[DFT (r2SCAN)] CuHg2BS4 (I-4): vibrational Helmholtz energy A_vib at 50 K = 42 meV atom⁻¹, vibrational Helmholtz energy A_vib at 100 K = 37 meV atom⁻¹, vibrational Helmholtz energy A_vib at 200 K = 17 meV atom⁻¹, vibrational Helmholtz energy A_vib at 298 K = -12 meV atom⁻¹, vibrational Helmholtz energy A_vib at 600 K = -142 meV atom⁻¹, vibrational Helmholtz energy A_vib at 1000 K = -373 meV atom⁻¹
[DFT (r2SCAN)] bismuth indate (R3c): vibrational Helmholtz energy A_vib at 50 K = 51 meV atom⁻¹, vibrational Helmholtz energy A_vib at 100 K = 49 meV atom⁻¹, vibrational Helmholtz energy A_vib at 200 K = 35 meV atom⁻¹, vibrational Helmholtz energy A_vib at 298 K = 13 meV atom⁻¹, vibrational Helmholtz energy A_vib at 600 K = -93 meV atom⁻¹, vibrational Helmholtz energy A_vib at 1000 K = -292 meV atom⁻¹
[DFT (r2SCAN)] Ca2VN3 (C2/c): vibrational Helmholtz energy A_vib at 50 K = 69 meV atom⁻¹, vibrational Helmholtz energy A_vib at 100 K = 67 meV atom⁻¹, vibrational Helmholtz energy A_vib at 200 K = 59 meV atom⁻¹, vibrational Helmholtz energy A_vib at 298 K = 43 meV atom⁻¹, vibrational Helmholtz energy A_vib at 600 K = -42 meV atom⁻¹, vibrational Helmholtz energy A_vib at 1000 K = -209 meV atom⁻¹
[DFT (r2SCAN)] KGaP4O12 (C2/m): vibrational Helmholtz energy A_vib at 50 K = 97 meV atom⁻¹, vibrational Helmholtz energy A_vib at 100 K = 95 meV atom⁻¹, vibrational Helmholtz energy A_vib at 200 K = 87 meV atom⁻¹, vibrational Helmholtz energy A_vib at 298 K = 73 meV atom⁻¹, vibrational Helmholtz energy A_vib at 600 K = -1 meV atom⁻¹, vibrational Helmholtz energy A_vib at 1000 K = -150 meV atom⁻¹
[DFT (r2SCAN)] Heusler Co2ZrSn: vibrational Helmholtz energy A_vib at 50 K = 32 meV atom⁻¹, vibrational Helmholtz energy A_vib at 100 K = 29 meV atom⁻¹, vibrational Helmholtz energy A_vib at 200 K = 13 meV atom⁻¹, vibrational Helmholtz energy A_vib at 298 K = -15 meV atom⁻¹, vibrational Helmholtz energy A_vib at 600 K = -142 meV atom⁻¹, vibrational Helmholtz energy A_vib at 1000 K = -370 meV atom⁻¹
[DFT (r2SCAN)] BaAl(BO3)F2 (P63/m): vibrational Helmholtz energy A_vib at 50 K = 84 meV atom⁻¹, vibrational Helmholtz energy A_vib at 100 K = 82 meV atom⁻¹, vibrational Helmholtz energy A_vib at 200 K = 73 meV atom⁻¹, vibrational Helmholtz energy A_vib at 298 K = 56 meV atom⁻¹, vibrational Helmholtz energy A_vib at 600 K = -27 meV atom⁻¹, vibrational Helmholtz energy A_vib at 1000 K = -189 meV atom⁻¹
[r²SCAN+rVV10] Ba3SmInS6 (R-3c): vibrational Helmholtz energy A_vib at 50 K = 29 meV atom⁻¹, vibrational Helmholtz energy A_vib at 100 K = 24 meV atom⁻¹, vibrational Helmholtz energy A_vib at 200 K = 4 meV atom⁻¹, vibrational Helmholtz energy A_vib at 298 K = -28 meV atom⁻¹, vibrational Helmholtz energy A_vib at 600 K = -169 meV atom⁻¹, vibrational Helmholtz energy A_vib at 1000 K = -415 meV atom⁻¹
[r²SCAN+rVV10] Tl5Se2I (I4/mcm): vibrational Helmholtz energy A_vib at 50 K = 7 meV atom⁻¹, vibrational Helmholtz energy A_vib at 100 K = -6 meV atom⁻¹, vibrational Helmholtz energy A_vib at 200 K = -50 meV atom⁻¹, vibrational Helmholtz energy A_vib at 298 K = -106 meV atom⁻¹, vibrational Helmholtz energy A_vib at 600 K = -322 meV atom⁻¹, vibrational Helmholtz energy A_vib at 1000 K = -669 meV atom⁻¹
[DFT (r2SCAN)] orthorhombic perovskite zinc metagermanate: vibrational Helmholtz energy A_vib at 50 K = 70 meV atom⁻¹, vibrational Helmholtz energy A_vib at 100 K = 69 meV atom⁻¹, vibrational Helmholtz energy A_vib at 200 K = 61 meV atom⁻¹, vibrational Helmholtz energy A_vib at 298 K = 46 meV atom⁻¹, vibrational Helmholtz energy A_vib at 600 K = -35 meV atom⁻¹, vibrational Helmholtz energy A_vib at 1000 K = -197 meV atom⁻¹
[DFT (r2SCAN)] YCu2Ge2 (I4/mmm): vibrational Helmholtz energy A_vib at 50 K = 29 meV atom⁻¹, vibrational Helmholtz energy A_vib at 100 K = 25 meV atom⁻¹, vibrational Helmholtz energy A_vib at 200 K = 5 meV atom⁻¹, vibrational Helmholtz energy A_vib at 298 K = -26 meV atom⁻¹, vibrational Helmholtz energy A_vib at 600 K = -164 meV atom⁻¹, vibrational Helmholtz energy A_vib at 1000 K = -407 meV atom⁻¹
[DFT (r2SCAN)] Mg3Al2N4 (C2/c): vibrational Helmholtz energy A_vib at 50 K = 81 meV atom⁻¹, vibrational Helmholtz energy A_vib at 100 K = 81 meV atom⁻¹, vibrational Helmholtz energy A_vib at 200 K = 76 meV atom⁻¹, vibrational Helmholtz energy A_vib at 298 K = 65 meV atom⁻¹, vibrational Helmholtz energy A_vib at 600 K = -2 meV atom⁻¹, vibrational Helmholtz energy A_vib at 1000 K = -144 meV atom⁻¹
[DFT (r2SCAN)] Mg2ScCr3S8 (R-3m): vibrational Helmholtz energy A_vib at 50 K = 46 meV atom⁻¹, vibrational Helmholtz energy A_vib at 100 K = 45 meV atom⁻¹, vibrational Helmholtz energy A_vib at 200 K = 33 meV atom⁻¹, vibrational Helmholtz energy A_vib at 298 K = 13 meV atom⁻¹, vibrational Helmholtz energy A_vib at 600 K = -91 meV atom⁻¹, vibrational Helmholtz energy A_vib at 1000 K = -286 meV atom⁻¹
[r²SCAN+rVV10] K3LuSb2 (Ibam): vibrational Helmholtz energy A_vib at 50 K = 16 meV atom⁻¹, vibrational Helmholtz energy A_vib at 100 K = 7 meV atom⁻¹, vibrational Helmholtz energy A_vib at 200 K = -25 meV atom⁻¹, vibrational Helmholtz energy A_vib at 298 K = -69 meV atom⁻¹, vibrational Helmholtz energy A_vib at 600 K = -248 meV atom⁻¹, vibrational Helmholtz energy A_vib at 1000 K = -545 meV atom⁻¹
[DFT (r2SCAN)] GdCuO3 (Pnma): vibrational Helmholtz energy A_vib at 50 K = 62 meV atom⁻¹, vibrational Helmholtz energy A_vib at 100 K = 60 meV atom⁻¹, vibrational Helmholtz energy A_vib at 200 K = 50 meV atom⁻¹, vibrational Helmholtz energy A_vib at 298 K = 33 meV atom⁻¹, vibrational Helmholtz energy A_vib at 600 K = -57 meV atom⁻¹, vibrational Helmholtz energy A_vib at 1000 K = -233 meV atom⁻¹
[DFT (r2SCAN)] double perovskite Sr2GdNbO6: vibrational Helmholtz energy A_vib at 50 K = 54 meV atom⁻¹, vibrational Helmholtz energy A_vib at 100 K = 51 meV atom⁻¹, vibrational Helmholtz energy A_vib at 200 K = 39 meV atom⁻¹, vibrational Helmholtz energy A_vib at 298 K = 18 meV atom⁻¹, vibrational Helmholtz energy A_vib at 600 K = -85 meV atom⁻¹, vibrational Helmholtz energy A_vib at 1000 K = -278 meV atom⁻¹
[DFT (r2SCAN)] Li3Al(BO3)2 (P-1): vibrational Helmholtz energy A_vib at 50 K = 103 meV atom⁻¹, vibrational Helmholtz energy A_vib at 100 K = 102 meV atom⁻¹, vibrational Helmholtz energy A_vib at 200 K = 97 meV atom⁻¹, vibrational Helmholtz energy A_vib at 298 K = 86 meV atom⁻¹, vibrational Helmholtz energy A_vib at 600 K = 25 meV atom⁻¹, vibrational Helmholtz energy A_vib at 1000 K = -106 meV atom⁻¹
[DFT (r2SCAN)] K2YF5 (Pnma): vibrational Helmholtz energy A_vib at 50 K = 40 meV atom⁻¹, vibrational Helmholtz energy A_vib at 100 K = 37 meV atom⁻¹, vibrational Helmholtz energy A_vib at 200 K = 22 meV atom⁻¹, vibrational Helmholtz energy A_vib at 298 K = -2 meV atom⁻¹, vibrational Helmholtz energy A_vib at 600 K = -120 meV atom⁻¹, vibrational Helmholtz energy A_vib at 1000 K = -334 meV atom⁻¹
[DFT (r2SCAN)] perovskite dysprosium orthogallate: vibrational Helmholtz energy A_vib at 50 K = 63 meV atom⁻¹, vibrational Helmholtz energy A_vib at 100 K = 61 meV atom⁻¹, vibrational Helmholtz energy A_vib at 200 K = 52 meV atom⁻¹, vibrational Helmholtz energy A_vib at 298 K = 36 meV atom⁻¹, vibrational Helmholtz energy A_vib at 600 K = -53 meV atom⁻¹, vibrational Helmholtz energy A_vib at 1000 K = -225 meV atom⁻¹
[DFT (r2SCAN)] Sr3SiP4 (Pnma): vibrational Helmholtz energy A_vib at 50 K = 37 meV atom⁻¹, vibrational Helmholtz energy A_vib at 100 K = 34 meV atom⁻¹, vibrational Helmholtz energy A_vib at 200 K = 16 meV atom⁻¹, vibrational Helmholtz energy A_vib at 298 K = -11 meV atom⁻¹, vibrational Helmholtz energy A_vib at 600 K = -137 meV atom⁻¹, vibrational Helmholtz energy A_vib at 1000 K = -362 meV atom⁻¹
[r²SCAN+U] YCrO4 (I4122): vibrational Helmholtz energy A_vib at 50 K = 70 meV atom⁻¹, vibrational Helmholtz energy A_vib at 100 K = 69 meV atom⁻¹, vibrational Helmholtz energy A_vib at 200 K = 59 meV atom⁻¹, vibrational Helmholtz energy A_vib at 298 K = 43 meV atom⁻¹, vibrational Helmholtz energy A_vib at 600 K = -43 meV atom⁻¹, vibrational Helmholtz energy A_vib at 1000 K = -213 meV atom⁻¹
[DFT (r2SCAN)] Na3PaF8 (I4/mmm): vibrational Helmholtz energy A_vib at 50 K = 45 meV atom⁻¹, vibrational Helmholtz energy A_vib at 100 K = 43 meV atom⁻¹, vibrational Helmholtz energy A_vib at 200 K = 29 meV atom⁻¹, vibrational Helmholtz energy A_vib at 298 K = 6 meV atom⁻¹, vibrational Helmholtz energy A_vib at 600 K = -104 meV atom⁻¹, vibrational Helmholtz energy A_vib at 1000 K = -308 meV atom⁻¹
[DFT (r2SCAN)] EuDy2S4 (Pnma): vibrational Helmholtz energy A_vib at 50 K = 31 meV atom⁻¹, vibrational Helmholtz energy A_vib at 100 K = 27 meV atom⁻¹, vibrational Helmholtz energy A_vib at 200 K = 7 meV atom⁻¹, vibrational Helmholtz energy A_vib at 298 K = -23 meV atom⁻¹, vibrational Helmholtz energy A_vib at 600 K = -160 meV atom⁻¹, vibrational Helmholtz energy A_vib at 1000 K = -400 meV atom⁻¹
[r²SCAN+U] iron(II) titanate (Cc): vibrational Helmholtz energy A_vib at 50 K = 66 meV atom⁻¹, vibrational Helmholtz energy A_vib at 100 K = 65 meV atom⁻¹, vibrational Helmholtz energy A_vib at 200 K = 58 meV atom⁻¹, vibrational Helmholtz energy A_vib at 298 K = 43 meV atom⁻¹, vibrational Helmholtz energy A_vib at 600 K = -38 meV atom⁻¹, vibrational Helmholtz energy A_vib at 1000 K = -202 meV atom⁻¹
[DFT (r2SCAN)] layered perovskite KLaTiO4: vibrational Helmholtz energy A_vib at 50 K = 57 meV atom⁻¹, vibrational Helmholtz energy A_vib at 100 K = 55 meV atom⁻¹, vibrational Helmholtz energy A_vib at 200 K = 44 meV atom⁻¹, vibrational Helmholtz energy A_vib at 298 K = 24 meV atom⁻¹, vibrational Helmholtz energy A_vib at 600 K = -74 meV atom⁻¹, vibrational Helmholtz energy A_vib at 1000 K = -261 meV atom⁻¹